First-principles data

8H-carborundum (P63mc) | HSE06 | unit-cell parameter a: 3.074 angstrom | c lattice constant: 20.10 angstrom; vs observed: a = 3.079, c = 20.147 Å (8H1 (ccch stacking))
BiAg3Se4 (C2/m) | r²SCAN | unit-cell parameter a: 11.01 angstrom | length of lattice vector b: 8.083 angstrom | c lattice constant: 4.188 angstrom
In2Li2STe3 (C2), Bi substituting for Te (Bi_Te) (site 1 of 2), on 1 of 12 sublattice sites | r²SCAN | unit-cell parameter a: 13.50 angstrom | length of lattice vector b: 6.406 angstrom | c lattice constant: 6.266 angstrom | average nearest-neighbor distance at the 4-coordinate dopant site: 2.946 angstrom | volume change per atom: 0.578 %
IrScLiSb (F-43m), Na substituting for Li (Na_Li), doped with 25% sodium | HSE06 | unit-cell parameter a: 6.437 angstrom | average nearest-neighbor distance at the 8-coordinate dopant site: 2.814 angstrom | volume change per atom: 2.133 %
Al5Ga2SiP2Sb6 (Cm), middle pair | r²SCAN | unit-cell parameter a: 13.73 angstrom | length of lattice vector b: 16.79 angstrom | c lattice constant: 10.06 angstrom | shortest Si–Si distance: 4.327 angstrom
GaIn2N3 (Cc) | r²SCAN | unit-cell parameter a: 10.28 angstrom | length of lattice vector b: 5.941 angstrom | c lattice constant: 6.468 angstrom
LiScC2O6 (R-3), B substituting for C, 1 in 8 | HSE06 | unit-cell parameter a: 4.737 angstrom | c lattice constant: 15.52 angstrom | average nearest-neighbor distance at the 3-coordinate dopant site: 1.349 angstrom | volume change per atom: 0.824 %
BiCr4Se8 (R-3m) | PBEsol | unit-cell parameter a: 7.148 angstrom | c lattice constant: 20.48 angstrom
Mg3Cd2HgTe6 (P3m1) | r²SCAN | unit-cell parameter a: 4.613 angstrom | c lattice constant: 22.50 angstrom
Ge11Si (R3) | r²SCAN | unit-cell parameter a: 6.888 angstrom | c lattice constant: 19.71 angstrom
RhMnSi (Pnma), Ni substituting for Rh (Ni_Rh), doped with 25% nickel | PBEsol | unit-cell parameter a: 5.826 angstrom | length of lattice vector b: 3.701 angstrom | c lattice constant: 7.115 angstrom | average nearest-neighbor distance at the 4-coordinate dopant site: 2.308 angstrom | volume change per atom: -3.221 %
Co9IrRu4 (P3m1), Mn substituting for Co (Mn_Co) (site 2 of 9), doped with 2.78% manganese | PBEsol | unit-cell parameter a: 2.595 angstrom | c lattice constant: 28.06 angstrom | average nearest-neighbor distance at the 12-coordinate dopant site: 2.519 angstrom | volume change per atom: 0.075 %
Nb5O2 (I4/mmm) | r2SCAN+D3(BJ) | unit-cell parameter a: 3.156 angstrom | c lattice constant: 19.45 angstrom | density: 8.514 g/cm³ | mean nearest-neighbour (NN) spacing: 2.337 angstrom | mean O–neighbor distance (6 nearest neighbors): 2.275 angstrom
AlCu4 (P213) | r²SCAN | unit-cell parameter a: 6.247 angstrom
BiAg6Mg (P-6m2), In substituting for Mg (In_Mg), on 1 of 6 sublattice sites | r²SCAN | unit-cell parameter a: 6.087 angstrom | c lattice constant: 4.795 angstrom | average nearest-neighbor distance at the 12-coordinate dopant site: 3.030 angstrom | volume change per atom: 0.334 %
Bi2LuO4I (P4/mmm), Cd substituting for Lu (Cd_Lu), on 1 of 4 sublattice sites | r²SCAN | unit-cell parameter a: 3.880 angstrom | c lattice constant: 10.04 angstrom | average nearest-neighbor distance at the 8-coordinate dopant site: 2.434 angstrom | volume change per atom: 3.529 %
Sn8Si7C (Cm), In substituting for Sn (In_Sn) (site 2 of 8), on 1 of 24 sublattice sites | PBEsol | unit-cell parameter a: 7.182 angstrom | length of lattice vector b: 4.148 angstrom | c lattice constant: 27.49 angstrom | average nearest-neighbor distance at the 4-coordinate dopant site: 2.556 angstrom | volume change per atom: -0.124 %
dihafnium silicide (I4/mcm), Zn substituting for Si (Zn_Si), on 1 of 8 sublattice sites | r²SCAN | unit-cell parameter a: 6.575 angstrom | c lattice constant: 5.178 angstrom | average nearest-neighbor distance at the 10-coordinate dopant site: 2.771 angstrom | volume change per atom: 0.669 %
wurtz-stannite CdLi2GeO4, Hg substituting for Cd (Hg_Cd), on 1 of 4 sublattice sites | r²SCAN | unit-cell parameter a: 6.692 angstrom | length of lattice vector b: 5.426 angstrom | c lattice constant: 5.153 angstrom | average nearest-neighbor distance at the 4-coordinate dopant site: 2.276 angstrom | volume change per atom: 0.493 %
Ni2ZrSi2 (I4/mmm), Li substituting for Si (Li_Si), on 1 of 10 sublattice sites | r²SCAN | unit-cell parameter a: 3.748 angstrom | c lattice constant: 9.645 angstrom | average nearest-neighbor distance at the 5-coordinate dopant site: 2.278 angstrom | volume change per atom: -0.065 %
Zn2AuY4Mg (R-3m) | r²SCAN | unit-cell parameter a: 5.125 angstrom | c lattice constant: 25.13 angstrom
BiKSSe (R3m) | HSE06 | unit-cell parameter a: 4.196 angstrom | c lattice constant: 22.73 angstrom
IrRu4 (R-3m) | r²SCAN | unit-cell parameter a: 2.683 angstrom | c lattice constant: 32.92 angstrom | density: 14.48 g/cm³ | mean nearest-neighbour (NN) spacing: 2.661 angstrom | shortest interatomic distance: 2.656 angstrom
BiRu2Ba3O9 (P-3m1), B substituting for O (B_O) (next to 1 Ru), on 1 of 18 sublattice sites | r²SCAN | unit-cell parameter a: 5.894 angstrom | c lattice constant: 7.361 angstrom | mean dopant–nearest-neighbour distance: 1.766 angstrom | volume change per atom: 3.157 %
In3AlSb4 (Cm) | r²SCAN | unit-cell parameter a: 29.91 angstrom | length of lattice vector b: 4.567 angstrom | c lattice constant: 7.912 angstrom
Sr2SnO4 (P42/ncm) | r²SCAN | unit-cell parameter a: 5.773 angstrom | c lattice constant: 12.50 angstrom
Cu4ScP2 (P42/mnm) | r²SCAN | unit-cell parameter a: 7.081 angstrom | c lattice constant: 3.700 angstrom
V8Ga2C3N3 (P-3m1), B substituting for C (site 1 of 2), 16.7% B | r²SCAN | unit-cell parameter a: 2.926 angstrom | c lattice constant: 22.24 angstrom | average nearest-neighbor distance at the 6-coordinate dopant site: 2.118 angstrom | volume change per atom: 0.450 %
Al2IrHf (Cmcm) | r²SCAN | unit-cell parameter a: 4.139 angstrom | length of lattice vector b: 9.583 angstrom | c lattice constant: 6.767 angstrom
PbMgKCs (P21/m), Ba substituting for Mg (Ba_Mg), on 1 of 8 sublattice sites | r²SCAN | unit-cell parameter a: 7.375 angstrom | length of lattice vector b: 6.717 angstrom | c lattice constant: 7.734 angstrom | average nearest-neighbor distance at the 2-coordinate dopant site: 3.358 angstrom | volume change per atom: 4.648 %
AlMnWMo (F-43m) | PBEsol | unit-cell parameter a: 6.096 angstrom | density: 10.61 g/cm³ | mean nearest-neighbour (NN) spacing: 2.639 angstrom | mean W–neighbor distance (8 nearest neighbors): 2.639 angstrom
Ti2CuSn (P4/mmm), Pt substituting for Cu, 1 in 8 | r²SCAN | unit-cell parameter a: 3.979 angstrom | c lattice constant: 4.167 angstrom | average nearest-neighbor distance at the 12-coordinate dopant site: 2.871 angstrom | volume change per atom: 0.368 %